DFT results

cubic hafnium nitride [#225], vacancy-mediated Pt diffusion, replacing hafnium, with a hafnium-site vacancy as its partner by r²SCAN (remark: not checked against measurements) -> E_b(solute–vacancy), with E_b > 0 for attraction 0.69 eV
gas-phase dissociative ionization e⁻ + BCl(OtBu) → BCl⁺ + OtBu + 2 e⁻ by B2GP-PLYP-D3(BJ)//ωB97X-D3(BJ) (remark: not checked against measurements) -> minimum energy thermochemically required for the reaction at 0 K 14.10 eV
clean Si(001)-2×1, reaction GeH4(g) → GeH3* + H* (dissociative adsorption; GeH3 goes to the C atom and H to the Si atom) at the two atoms of one dimer (bare Si and bare C), 2.36 nm² cell by transition-state theory on r2SCAN+rVV10 (remark: this method missed its lab check on barriers) -> log₁₀ of the first-order rate constant for reaction from the adsorbed state, in s⁻¹, at 800 °C 9.8, log₁₀ of the first-order rate constant for reaction from the adsorbed state, in s⁻¹, at 1000 °C 10.1
amorphous Si3N4 bearing 4.3 NH2 groups and 4.3 NH groups per square nanometer, C atom (in C9H10O2Ru; bonded to H, 2 C and Ru; one of 5 alike) of reacted RuCpEt(CO)2 (inserted into a surface Si-N bond), adsorption density 0.86 nm⁻² by HSE06 ΔSCF on r2SCAN+rVV10 geometries (remark: not checked against measurements; one small patch, and a learned potential made the glass; the surface is metastable, as it has a lower form; other products may be lower) -> core-level C 1s binding-energy shift (relative to C bonded to H, 2 C and Ru in gaseous RuCpEt(CO)2) -2.26 eV
regular In-O bonding site near the all-amorphous interface of HfO2 on In2O3, 1.1 Å into the amorphous In2O3 from interface 2, total charge 0, reaction: In-O + H2 → In-H + H-O by r2SCAN + transition-state theory with a kT/h prefactor (remark: one path at one site in one model; an end point may not be fully relaxed; not checked against measurements) -> log10(k_f/s⁻¹) with zero-point energy correction at 125 °C 10.3, log10(k_f/s⁻¹) with zero-point energy correction at 400 °C 11.6, decadic logarithm of the ZPVE-corrected rate constant of the reverse reaction in s⁻¹ at 125 °C 6.2, decadic logarithm of the ZPVE-corrected rate constant of the reverse reaction in s⁻¹ at 400 °C 9.1
single Sb_Al defect 4.0 Å beneath the Al-terminated Al3Ti(110) surface by RPBE on rescaled rev-vdW-DF2 geometries (remark: the same calculation in rev-vdW-DF2 missed its lab check on pure metals) -> substitution energy E_sub with SbH3 gas minus 3/2 H2 as the Sb reservoir and solid Al as the Al reservoir -0.39 eV
the aqueous cleavage of the Hf-N bond of Hf(NH2)3-NHHf(NH2)3 (a cluster model of a nitrogen-rich nitride of Hf) by F⁻, 3 further explicit waters, etchant at 1 mol/L, a path on which the metal first binds the new group by ωB97M-V/SMD//B3LYP-D4 (remark: this method missed its lab check; the metal has fewer neighbors than in many solids, so may react far more easily than its film; the metal may hold too few waters; ωB97M-V's barriers on metals are below measured ones; forms with a further bridge, which can be much lower, were left out) -> gas-phase electronic contribution to ΔG‡ at 25 °C -0.7 kJ/mol, continuum solvation contribution to the Gibbs energy of activation at 25 °C 45.3 kJ/mol, vibrational zero-point term in the activation Gibbs energy at T = 25 °C -7.4 kJ/mol, thermal enthalpy correction to ΔG‡ (excluding ZPE) at 25 °C 0.9 kJ/mol, entropic component of the activation free energy (−TΔS, 25 °C) -3.0 kJ/mol
Pt [Fm-3m], In on Pt's site at the intrinsic stacking fault on (111) by r²SCAN (remark: this method missed its lab check) -> change in fault energy per 1% of sites, estimated for a dilute random solid solution -7.3 mJ/m²
MoO2Cl adsorbed on Si-terminated Mo5Si3(110) by rev-vdW-DF2 -> longest Mo-O bond length in the adsorbate 2.10 angstrom
amorphous In-Ga-Zn-O (In:Ga:Zn = 3:1:2), O atom (bonded to 2 In and 2 Zn; 2.85 Å from the defect) at interstitial H (charge -1; as H on metal; nearest metals Ga at 1.6 Å, Zn at 2.1 Å, In at 3.1 Å, Zn at 3.2 Å and In at 3.3 Å) by r²SCAN (remark: such values missed their lab check; a learned potential made the glass; usually not the lowest form at this charge; includes a lasting rearrangement of the glass) -> ¹⁷O NMR quadrupolar coupling parameter C_Q -2.13 MHz, electric field gradient asymmetry parameter 0.85
Ag_Co in CoAl(110) (Al/Co-terminated, site depth 4.1 Å) by rev-vdW-DF2 (remark: this method missed its lab check on pure metals) -> substitution energy of Ag for Co relative to solid Ag and ferromagnetic bulk Co 1.95 eV
gaseous Ti(NMe2)(OH), name: (dimethylamido)(hydroxo)titanium by PBE0-D3(BJ)//ωB97X-D3(BJ) (remark: not checked against measurements) -> vertical ionization potential 6.30 eV, IP_ad 6.14 eV, electron affinity (vertical) 0.19 eV, adiabatic electron affinity 0.28 eV, VDE of the anion 0.31 eV
the reaction SiClOC(CH3)(CHC(CH3)(O))* → acac* + SiCl* on Si-terminated NiSi2(111), acac: acetylacetonate by optB88-vdW//rev-vdW-DF2 (remark: not checked against measurements) -> reaction energy at infinite separation of the adsorbed species 0.75 eV
Se at the Σ9 (221)[1-10] symmetric tilt grain boundary in fcc Cu, one solute atom per 0.77 nm² by r²SCAN (remark: only its sign was checked against measurements) -> Rice-Wang strengthening energy per solute atom (positive = strengthening, negative = embrittling), solute in its most stable site on either fracture surface -2.06 eV, Δ(2γ_int), solute at its most stable site on either fracture surface -0.43 J/m2
free pair of neutral aluminum and tantalum atoms, lowest-energy state found, separate α and β spatial orbitals by scalar-relativistic PBE0 (remark: unlike r2SCAN's) -> twice the total spin projection (2S_z) at 1.8 Å 0.00, twice the total spin projection (2S_z) at 2.4 Å 4
amorphous In-Ga-Zn-O (In:Ga:Zn = 2:1:1), In atom (bonded to 6 O; 2.58 Å from the defect) at interstitial H (charge +1; as a hydroxyl; nearest metals Zn at 2.4 Å, Ga at 2.5 Å, In at 2.6 Å, In at 2.7 Å and In at 2.7 Å) by r²SCAN (remark: not checked against measurements; a learned potential made the glass; without the cell's charged background, about 0.2 eV higher per unit of positive charge; with the core hole its sign may differ) -> In 1s XPS binding energy shift (initial-state approximation) referenced to the mean of all In sites in the defect-free film 0.22 eV, initial-state In 1s core-level binding energy shift relative to the same atom in the defect-free structure 0.05 eV
the gas-phase dissociation Al(SiH3)Cl → Al(SiH3) + Cl by ωB97M-V//ωB97X-D3(BJ) (remark: not checked against measurements) -> bond dissociation energy (BDE) at 0 K 3.70 eV
uncovered (111) face of rhodium, surface Rh atom (bonded to 9 Rh, and to 2 C of the adsorbate; 0.2 Å above the adsorbate-free surface's top heavy atom) beside intact adsorbed acetylacetone (enol), adsorption density 1.01 nm⁻² by PBEsol ΔSCF on r2SCAN+rVV10 geometries (remark: its lab check passed, but had no case like this) -> rhodium 3d5/2 electron binding energy below the Fermi level after calibration against a single experimental peak 307.16 eV, ΔBE(Rh 3d5/2) vs. the substrate peak -0.06 eV
surface reaction NO_ad → N_ad + O_ad on the Ni termination of δ-Ni2Si(100) (unit cell with b < a < c) by harmonic transition-state theory on optB88-vdW//rev-vdW-DF2 (remark: the same calculation in rev-vdW-DF2 missed its lab check on barriers) -> log10(k_f/s⁻¹) at 200 °C 1.5, log10(k_f/s⁻¹) at 300 °C 3.3, log10(k_f/s⁻¹) at 400 °C 4.6, log10 of the reverse rate constant in s⁻¹ at 300 °C, per site at unit coverages -8.5
α-quartz silica, F replacing O neighboring a vacancy on the Si sublattice, charge 0, spin 1/2, about C1 symmetry, nucleus: Si with 4 O at 1.61 to 1.65 Å, 1.65 Å from the atom with the most spin by DD-PBE0 on HSE06 geometries -> Voronoi spin population of the atom -0.002 electrons
tetragonal YZnSn2 [#129], r2SCAN-relaxed structure by r2SCAN + Boltzmann transport with a constant relaxation time (remark: this method missed its lab check on Hall coefficients for a constant mean free path) -> ordinary R_H at 295 K (H ∥ a, low-field limit, negative if electron-like) 0.657 ×10⁻¹⁰ m³/C, ordinary Hall coefficient R_0 in the low-field limit (T = 295 K, H ∥ c, negative for electrons) 0.968 ×10⁻¹⁰ m³/C, orientation-averaged normal Hall coefficient at 295 K (low field, negative for n-type conduction) 0.761 ×10⁻¹⁰ m³/C
adsorbed Al(acac)(CH3)2 on molybdenum (111), acac: acetylacetonate by rev-vdW-DF2 -> change in zero-point energy upon adsorption -0.07 eV, net adsorbate charge (Bader partitioning of the electron density) -1.07 e, adsorption-induced work function change at a coverage of one adsorbate per 1.55 nm² -0.49 eV, highest harmonic vibrational frequency of the adsorbate 3039 cm^-1
a-Al2O3/a-InGaZn4O7 stack, Zn atom (bonded to 1 H at 1.70 Å and 3 O at 1.94 to 2.12 Å; bonded to the added H; 0.4 Å into the amorphous InGaZn4O7 from the interface) at an O vacancy with added 2 H (charge +2; 1.2 Å into the amorphous Al2O3 from the interface) in a stack by r2SCAN ΔSCF on HSE06 geometries (remark: atoms' shifts narrowly missed their lab check; one small model of the interface; includes a wider rearrangement of the stack) -> Zn 2p binding energy shift relative to the average inside the defect-free amorphous InGaZn4O7 1.15 eV
the aqueous cleavage of the Si-O bond of Si(OH)3-OH by NH2OH (by its O), 3 further explicit waters, etchant at 1 mol/L, associative path by r2SCAN-D4/SMD//B3LYP-D4 (remark: this method missed its lab check; the change with temperature is unreliable) -> log₁₀(k_TST/s⁻¹) per bond (80 °C, [etchant] = 1 M) 1.7